Simulation summary

We ran r2SCAN+U on a (001) slab of CrSO₄F in C2/c (top layer a half layer of Cr, then O) and found that its position of filled surface states above the valence band edge is 0.36 eV and its isotropic part of the surface stress tensor (positive for tension) is 0.1 N/m.

When MoSeS in P-6m2 is calculated with r2SCAN+rVV10, the cell volume per atom is 19.3 Å³ per atom.

When a (110) slab of AgNbO₇Se₂ in Cmcm (top layer O, then a half layer of Ag, Se and 3 O) is calculated with r2SCAN+rVV10, the specific surface energy is 0.50 J m-2.

We ran HSE06 on N_O–Ba_Hf in monoclinic HfO₂ (remark: Ba_Hf–N_O(0) has rearranged away from the named sites; the host may rearrange around Ba_Hf–N_O(0); the host may rearrange around Ba_Hf(0)) and found that its binding energy E_b for neutral defects (energy released on pairing) is 2.64 eV.

We ran HSE06 on the Laᵢ defect in H-type La₂Si₂O₇ and found that its charge-state transition level (3+/+) referenced to the VBM is 4.69 eV and its charge-state transition level (3+/+) under the CBM is 2.19 eV.

We ran r2SCAN with HSE06 band edges on the V_Si defect in Mg₂Ca₂GeSi in P4mm (remark: further charges may be stable) and found that its charge-state transition level (2+/+) referenced to the VBM is 0.45 eV, its charge-state transition level (2+/+) under the CBM is 0.04 eV, its charge-state transition level (+/0) referenced to the VBM is 0.48 eV and its charge-state transition level (+/0) under the CBM is 0.01 eV.

We ran HSE06 on the In_Cd defect in Cd₃HgTe₄ in P4̄m2 (Wyckoff 2f, x = 0.5, y = 0.5, z = 0.25) and found that its charge-state transition level (+/0) referenced to the VBM is 1.11 eV and its charge-state transition level (+/0) under the CBM is 0.00 eV.

We ran r2SCAN with HSE06 band edges on the Li_Sr defect in SrBa₃O₄ in Cmmm (Δμ at the growth limit of lowest defect ΔH_f) and found that its ΔH_f (E_F = E_VBM + E_g/2) is 0.49 eV.